rev-vdW-DF2 gives the band of the Ge-H stretch of GeH2 bonded to Ge (the lower in wavenumber of 2 such; one mode per cell) at the reacting site after the step Ge2H6(g) → Ge2H5* + H* (at the two atoms of one dimer (bare Si and bare Ge)) on clean Si(001)-(2×1) surface (simulation cell of 2.4 nm²) (remark: the product may have lower forms) a band position (harmonic approximation) of 1963 cm-1.
r²SCAN gives Ta replacing Co at the coincident-site interface formed by Si-terminated CoSi2(111) and β-Si3N4(0001) (1 solute per 0.49 nm², 4:1 surface unit cell match, twist angle 0°, Si3N4 strain -1.2% and -1.2%) (remark: not checked against measurements; an idealized interface, with no sites tried inside the Si3N4; depends on the coverage, as the cell is narrow) a segregation energy from its most stable form, off the lattice sites beside an empty Co site, in bulk CoSi2 (negative if bound) (most stable site) of -1.07 eV.
RPBE//r2SCAN+rVV10 predicts that the etch step (*N)SiCl3 + HCl(g) + H2O(g) → *NH + H2O(g) + SiCl4(g) (HCl breaking the last Si-N back bond, with H2O as the proton's relay; once the site has reacted with 2 HCl) on β-Si3N4(0001) with 6.0 Cl and 6.0 NH per nm² (1.50 nm² cell) (remark: r2SCAN+rVV10 missed its lab check on barriers; includes the strain of a crowded layer) has an E(TS) − E(adsorbed reactants) of 2.04 eV, a saddle-point energy relative to the separated-reactant asymptote of 2.07 eV, an E(TS) − E(adsorbed products) of 3.97 eV and an overall energy barrier (largest increase from any state to a subsequent one, including desorption) of 2.07 eV.
LDA on r2SCAN+rVV10 geometries gives an isolated slab with 8 metal-atom layers built from bulk antipolar Pbca ZrO2 in the (210) orientation (6 adsorbed H2O per face per 74 Å² surface unit cell, indices based on a 10.1 × 5.3 × 5.1 Å unit cell) (remark: not checked against measurements; sensitive to the arrangement of H) a magnitude of the vacuum-level step across the film of 0.00 eV.
r²SCAN gives B on Ga's site next to Sc on Ga's site in wurtzite GaN (P63mc) (charge 0, Cs symmetry, local vibrational mode: the 3rd highest of 6, mostly of atoms other than the defect's B, in a phonon gap) (remark: its lab check passed, but had no case like this) a ¹¹B→¹⁰B isotope shift of the harmonic frequency for the defect's B atom of 2.0 cm-1 and a ν_harm(¹⁵N) − ν_harm(¹⁴N) for substitution of one N at a distance of 1.75 Å from the defect B of -5.7 cm-1.
HSE06 on r2SCAN geometries gives an O atom (bonded to 4 Zn; 3.27 Å from the defect) at an O vacancy with one H 3.5 Å away (charge -1; as H on metal; the missing O was bonded to 1 In and 3 Zn; the metals nearest to the vacant site are In at 1.6 Å, Zn at 1.9 Å, Zn at 2.6 Å, Zn at 2.6 Å and Zn at 3.0 Å) in amorphous indium zinc oxide with an atomic In:Zn ratio of 1:5 (remark: such values missed their lab check; a learned potential made the glass; metals trap two of the electrons, and in HSE06 such forms are almost never as stable as charge +1; includes a lasting rearrangement of the glass) a NQCC C_Q for ¹⁷O of 3.16 MHz.
r²SCAN predicts that an O atom (bonded to 2 In and 2 Zn; 3.32 Å from the defect) at interstitial H (charge +1; as a hydroxyl; nearest metals In at 2.5 Å, Zn at 2.5 Å, Zn at 2.5 Å, Ga at 2.8 Å and Zn at 3.1 Å) in amorphous-phase InGaZnO4 (remark: not checked against measurements; a learned potential made the glass; without the cell's charged background, about 0.2 eV higher per unit of positive charge; with the core hole its sign may differ) has an O 1s binding energy shift in the initial-state approximation, relative to the O mean in the pristine film of 0.14 eV and an O 1s BE shift (initial state only, same atom, defective minus pristine) of 0.07 eV.
r2SCAN ΔSCF on r2SCAN+rVV10 geometries gives a C atom (in C9H9O3Ru; bonded to O and Ru) of the adsorbed product of the step Ru(dmbd)(CO)3 → C9H9O3Ru* + H* (Ru(dmbd)(CO)3 dissociates at a C-H bond of one of the diene's methyls; dmbd = 2,3-dimethylbutadiene) on p(2×2)-O/Pt(111) (0.25 ML, fcc hollow) (adsorbed at an areal density of 0.94/nm²) (remark: its lab check passed, but had no case like this; the program warned about the relaxation's electronic state; the product may have lower forms) an EB(C 1s) (EF = 0, calibrated to one experimental line) of 286.34 eV.
LAK on r2SCAN geometries gives an O atom (bonded to 2 In and 1 Ga; 3.11 Å from the defect) at an O vacancy holding one H (charge -1; as H on metal; the missing O was bonded to 1 In and 2 Ga; nearest metals In at 1.8 Å, Ga at 1.8 Å, Ga at 2.4 Å, Zn at 2.8 Å and In at 2.9 Å) in amorphous In-Ga-Zn-O (In:Ga:Zn = 2:3:1) (remark: such values missed their lab check; a learned potential made the glass; metals trap two of the electrons, and in HSE06 such forms are almost never as stable as charge +1) a NQCC C_Q for ¹⁷O of 4.69 MHz.
RPBE on r2SCAN geometries gives Sb dissolved in hexagonal NbN (niobium mononitride) (P-6m2) (chemical potentials bounded by the elemental phases or spontaneous vacancy formation, competing compounds not considered) (remark: the same calculation in r2SCAN missed its lab check) an activation energy for Nb-vacancy-mediated diffusion at equilibrium under Nb-rich conditions, referenced to the most stable site of 5.64 eV and a N-rich equilibrium activation enthalpy of diffusion via V_Nb, with its most stable site as the zero of energy of 3.73 eV.
r2SCAN+rVV10 predicts that wurtzite Zn0.67Mg0.33O with 16.7% Ca on the cation sublattice (cell and ions relaxed to zero stress, single Zn24Mg16Ca8O48 SQS cell) has an effective coordination number of zinc of 4.0, a d_mean(Zn), bond length of 1.980 Å, an effective coordination number of magnesium of 4.0, a d_mean(Mg), bond length of 1.976 Å, an effective coordination number of calcium of 4.1 and a d_mean(Ca), bond length of 2.205 Å.
HSE06-D3(BJ)//r2SCAN+rVV10 gives the etch step NF3(g) → F (on 1 Ge) + NF2 (on 1 O) (NF3 breaking its N-F bond) on bare rutile GeO2(110) slab (in-plane cell area of 1.07 nm²) (remark: sensitive to the slab's thickness) a calculated E_gap (thin slab, incl. surface states, before reaction) of 3.49 eV, a highest occupied level of the slab relative to the vacuum level before reaction of -9.17 eV, a vacuum-referenced lowest unoccupied eigenvalue of the slab prior to the step of -5.68 eV, a calculated energy gap Eg of the thin slab with its surface states at the transition state of 1.59 eV and a calculated band gap of the thin slab with adsorbed products, including surface states of 3.54 eV.
r2SCAN ΔSCF on r2SCAN+rVV10 geometries gives an N atom (bonded to 2 H and N) of intact adsorbed N2H4 on bare Si0.5Ge0.5(100), with buckled dimers (p(2×2)) (coverage 0.82 per nm²) (remark: one random arrangement of the alloy; less sure, as electrons probably drifted into a level that the hole pulls down) a N 1s BE (vs. E_vac of the adsorbate-free surface, one-point calibration to experiment) of 405.45 eV.
binary-encounter-Bethe (BEB) theory on G0W0 levels//ωB97X-D3(BJ) predicts that gaseous In(SH)3 (name: tris(sulfanyl)indium) (remark: this method missed its lab check) has a maximum total EI cross section of 16.7 Å².
r²SCAN gives an extra He atom in amorphous Ti37Al27C36 (in one cell, at the highest saddle of the easiest endless path, with nearby atoms Ti 1.82, Al 2.17, Al 2.36 Å away, without zero-point energy) (remark: not checked against measurements; for H in metallic glasses such barriers are mostly above the measured ones; a learned potential made the glass) a permeation activation energy E_perm per helium atom, from the gas phase of 2.86 eV and an activation energy of the diffusion coefficient of 1.59 eV.
r2SCAN+rVV10 predicts that wurtzite GaN with 33.3% Gd on the cation sublattice (ε = -3% (biaxial), (0001) film, Ga32Gd16N48 SQS supercell, collective wurtzite-to-wurtzite inversion via the layered-hexagonal geometry) (remark: not checked against measurements) has a ferroelectric switching energy barrier of 431.3 meV per formula unit and an energy of the switched state relative to the initial state, with the dopant sites unchanged of 5.4 meV per formula unit.